A Zn atom (bonded to 4 O; 2.37 Å from the defect) at interstitial H (charge +1; as a hydroxyl; nearest metals Zn at 2.4 Å, Zn at 2.4 Å, Zn at 2.5 Å, Zn at 2.6 Å and In at 2.8 Å) in amorphous In-Zn oxide (In:Zn = 1:2) was studied in LAK on r²SCAN geometries (remark: such values missed their lab check; a learned potential made the glass; the sign means little, as η is near 1), where its ⁶⁷Zn quadrupole coupling C_Q (eQV_zz/h) equals -18.6 MHz. Within LAK on r²SCAN geometries, a Zn atom (bonded to 4 O; 3.94 Å from the defect) at an O vacancy holding one H (charge -1; as H on metal; the missing O was bonded to 1 In and 2 Zn; nearest metals Zn at 1.6 Å, Zn at 1.8 Å, In at 1.8 Å, In at 2.8 Å and Zn at 2.8 Å) in amorphous oxide with a metal composition of In:Ga:Zn = 1:1:4 (remark: such values missed their lab check; a learned potential made the glass; metals trap two of the electrons, and in HSE06 such forms are almost never as stable as charge +1; the sign means little, as η is near 1) is found to have a ⁶⁷Zn quadrupole coupling C_Q (eQV_zz/h) of -12.2 MHz. A Zn atom (bonded to 4 O; 3.95 Å from the defect) at interstitial H (charge -1; as a hydroxyl; nearest metals In at 2.6 Å, In at 2.6 Å, Ga at 2.7 Å, Ga at 2.8 Å and Ga at 3.0 Å) in amorphous oxide with a metal composition of In:Ga:Zn = 1:2:1 was studied in HSE06 on r²SCAN geometries (remark: such values missed their lab check; a learned potential made the glass; metals trap two of the electrons, and in HSE06 such forms are almost never as stable as charge +1; includes a lasting rearrangement of the glass), where its ⁶⁷Zn quadrupole coupling C_Q (eQV_zz/h) equals 40.2 MHz. Within LAK on r²SCAN geometries, a Zn atom (bonded to 4 O at 1.97 to 2.08 Å) in amorphous In-Zn-O with In:Zn = 5:1 (quenched, defect-free, sample ID 4) (remark: such values missed their lab check; a learned potential made the glass) is found to have a ⁶⁷Zn quadrupole coupling C_Q (eQV_zz/h) of -18.5 MHz. Within LAK on r²SCAN geometries, a Zn atom (bonded to 4 O; 3.47 Å from the defect) (the higher in coupling of 2 such) at an O vacancy holding one H (charge -1; as H on metal; the missing O was bonded to 1 Ga and 3 Zn; nearest metals Zn at 1.5 Å, Ga at 1.7 Å, Zn at 2.0 Å, Zn at 2.3 Å and Ga at 3.5 Å) in amorphous oxide with a metal composition of In:Ga:Zn = 1:3:6 (remark: such values missed their lab check; a learned potential made the glass; metals trap two of the electrons, and in HSE06 such forms are almost never as stable as charge +1) is found to have a ⁶⁷Zn quadrupole coupling C_Q (eQV_zz/h) of 28.3 MHz. Within DFT (r2SCAN), a Zn atom (bonded to 4 O; 2.53 Å from the defect) at interstitial H (charge -1; as a hydroxyl; nearest metals Zn at 2.5 Å, Zn at 2.5 Å, Zn at 3.3 Å, Zn at 3.4 Å and Zn at 3.6 Å) in amorphous Ga-Zn-O with Ga:Zn = 1:5 (remark: such values missed their lab check; a learned potential made the glass; it may ionize in a larger cell; metals trap two of the electrons, and in HSE06 such forms are almost never as stable as charge +1) is found to have a ⁶⁷Zn quadrupole coupling C_Q (eQV_zz/h) of -6.9 MHz and an EFG asymmetry parameter η of 0.69. A Zn atom (bonded to 3 O; 3.86 Å from the defect) at interstitial H (charge -1; as a hydroxyl; nearest metals Ga at 2.5 Å, Ga at 2.7 Å, Ga at 3.1 Å, Ga at 3.3 Å and Ga at 3.3 Å) in amorphous Ga-Zn-O with Ga:Zn = 2:1 was studied in DFT (r2SCAN) (remark: such values missed their lab check; a learned potential made the glass; metals trap two of the electrons; includes a lasting rearrangement of the glass), where its ⁶⁷Zn quadrupole coupling C_Q (eQV_zz/h) equals 45.8 MHz and its EFG asymmetry parameter η equals 0.81. Within LAK on r²SCAN geometries, a Zn atom (bonded to 4 O at 1.92 to 2.04 Å) in amorphous Ga-Zn oxide (Ga:Zn = 5:1) (defect-free, quenched sample 7) (remark: such values missed their lab check; a learned potential made the glass) is found to have a ⁶⁷Zn quadrupole coupling C_Q (eQV_zz/h) of -18.8 MHz. Within HSE06 on r²SCAN geometries, a Zn atom (bonded to 4 O; 3.42 Å from the defect) at an O vacancy (charge 0; the missing O was bonded to 1 In and 3 Zn; nearest metals Zn at 1.8 Å, Zn at 1.9 Å, In at 2.2 Å, Zn at 2.8 Å and Zn at 3.4 Å) in amorphous In-Zn-O with In:Zn = 1:3 (remark: such values missed their lab check; a learned potential made the glass) is found to have a ⁶⁷Zn quadrupole coupling C_Q (eQV_zz/h) of 16.3 MHz. Within LAK on r²SCAN geometries, a Zn atom (neighbours O at 1.88, 1.94, 2.03 and 2.12 Å; nearest metal Ga at 2.81 Å; 2.55 Å from the defect) at an O vacancy (charge +2; the missing O was bonded to 1 Ga and 2 Zn; nearest metals Zn at 2.5 Å, Zn at 2.5 Å, Ga at 2.8 Å, Ga at 3.1 Å and Ga at 3.4 Å) in amorphous Ga-Zn-O with Ga:Zn = 1:1 (remark: such values missed their lab check; a learned potential made the glass; includes a lasting rearrangement of the glass) is found to have a ⁶⁷Zn quadrupole coupling C_Q (eQV_zz/h) of 30.5 MHz and an EFG asymmetry parameter η of 0.57. A Zn atom (bonded to 4 O at 1.92 to 2.04 Å) in amorphous In-Ga-Zn oxide (In:Ga:Zn = 3:2:1) (defect-free, quenched sample 7) was studied in r²SCAN with semicore states (remark: such values missed their lab check; a learned potential made the glass), where its ⁶⁷Zn quadrupole coupling C_Q (eQV_zz/h) equals 26.4 MHz. A Zn atom (bonded to 5 O; to 4 O without the defect; 3.97 Å from the defect) at an O vacancy (charge +2; the missing O was bonded to 2 In and 2 Zn; nearest metals Zn at 2.3 Å, Zn at 2.4 Å, In at 2.4 Å, In at 2.7 Å and Zn at 2.9 Å) in amorphous In-Zn-O with In:Zn = 1:5 was studied in LAK on r²SCAN geometries (remark: such values missed their lab check; a learned potential made the glass), where its ⁶⁷Zn quadrupole coupling C_Q (eQV_zz/h) equals 31.0 MHz. A Zn atom (bonded to 4 O; 3.17 Å from the defect) at an O vacancy holding one H (charge -1; as H on metal; the missing O was bonded to 1 In and 3 Zn; nearest metals Zn at 2.0 Å, Zn at 2.2 Å, In at 2.2 Å, Zn at 2.4 Å and Zn at 3.2 Å) in amorphous oxide with a metal composition of In:Ga:Zn = 2:1:3 was studied in DFT (r2SCAN) (remark: such values missed their lab check; a learned potential made the glass; it may ionize in a larger cell; metals trap two of the electrons, and in HSE06 such forms are almost never as stable as charge +1), where its ⁶⁷Zn quadrupole coupling C_Q (eQV_zz/h) equals 16.8 MHz and its EFG asymmetry parameter η equals 0.20. A Zn atom (bonded to 4 O at 1.94 to 2.01 Å) in amorphous oxide with a metal composition of In:Ga:Zn = 1:4:1 (quenched, defect-free, sample ID 8) was studied in r²SCAN with semicore states (remark: such values missed their lab check; a learned potential made the glass), where its ⁶⁷Zn quadrupole coupling C_Q (eQV_zz/h) equals 15.2 MHz. A Zn atom (bonded to 4 O at 1.89 to 2.05 Å) in amorphous oxide with a metal composition of In:Ga:Zn = 2:1:2 (quenched, defect-free, sample ID 6) was studied in LAK on r²SCAN geometries (remark: such values missed their lab check; a learned potential made the glass), where its ⁶⁷Zn quadrupole coupling C_Q (eQV_zz/h) equals -26.1 MHz. A Zn atom (bonded to 4 O; 2.96 Å from the defect) at an O vacancy holding one H (charge -1; as H on metal; the missing O was bonded to 2 Ga and 1 Zn; nearest metals Ga at 1.4 Å, Zn at 1.9 Å, Ga at 2.3 Å, Ga at 3.0 Å and Zn at 3.4 Å) in amorphous InGaZnO4 was studied in DFT (r2SCAN) (remark: such values missed their lab check; a learned potential made the glass; it may ionize in a larger cell; metals trap two of the electrons, and in HSE06 such forms are almost never as stable as charge +1), where its ⁶⁷Zn quadrupole coupling C_Q (eQV_zz/h) equals 18.4 MHz and its EFG asymmetry parameter η equals 0.85. A Zn atom (bonded to 4 O; to 5 O without the defect; 3.68 Å from the defect) at an O vacancy holding one H (charge -1; as H on metal; the missing O was bonded to 1 Ga and 3 Zn; nearest metals Ga at 1.8 Å, Zn at 2.1 Å, Zn at 2.2 Å, Zn at 2.8 Å and Zn at 3.2 Å) in amorphous Ga-Zn-O with Ga:Zn = 1:2 was studied in LAK on r²SCAN geometries (remark: such values missed their lab check; a learned potential made the glass; metals trap two of the electrons, and in HSE06 such forms are almost never as stable as charge +1), where its ⁶⁷Zn quadrupole coupling C_Q (eQV_zz/h) equals -14.1 MHz. Within LAK on r²SCAN geometries, a Zn atom (bonded to 4 O; 3.91 Å from the defect) at an O vacancy (charge 0; the missing O was bonded to 1 In and 2 Zn; nearest metals Zn at 1.9 Å, Zn at 2.0 Å, Ga at 2.7 Å, In at 2.7 Å and Zn at 3.5 Å) in amorphous oxide with a metal composition of In:Ga:Zn = 1:1:2 (remark: such values missed their lab check; a learned potential made the glass) is found to have a ⁶⁷Zn quadrupole coupling C_Q (eQV_zz/h) of 33.2 MHz. Within HSE06 on r²SCAN geometries, a Zn atom (bonded to 4 O; 3.74 Å from the defect) at an O vacancy holding two H (charge 0; as two H on metals; the missing O was bonded to 1 In and 2 Zn; nearest metals Zn at 2.0 Å, In at 2.1 Å, Zn at 2.3 Å, In at 3.4 Å and In at 3.4 Å) in amorphous In-Zn-O with In:Zn = 2:1 (remark: such values missed their lab check; a learned potential made the glass) is found to have a ⁶⁷Zn quadrupole coupling C_Q (eQV_zz/h) of 14.2 MHz. Within LAK on r²SCAN geometries, a Zn atom (bonded to 4 O at 1.95 to 2.04 Å) in amorphous In-Zn-O with In:Zn = 1:1 (quenched, defect-free, sample ID 5) (remark: such values missed their lab check; a learned potential made the glass) is found to have a ⁶⁷Zn quadrupole coupling C_Q (eQV_zz/h) of 18.0 MHz. A Zn atom (bonded to 3 O; to 4 O without the defect; 3.47 Å from the defect) at an O vacancy (charge 0; the missing O was bonded to 2 In and 1 Ga; nearest metals In at 1.4 Å, Ga at 1.8 Å, In at 2.9 Å, In at 3.3 Å and Zn at 3.5 Å) in amorphous In-Ga-Zn oxide (In:Ga:Zn = 3:1:1) was studied in DFT (r2SCAN) (remark: such values missed their lab check; a learned potential made the glass; includes a lasting rearrangement of the glass), where its ⁶⁷Zn quadrupole coupling C_Q (eQV_zz/h) equals 45.3 MHz and its EFG asymmetry parameter η equals 0.41.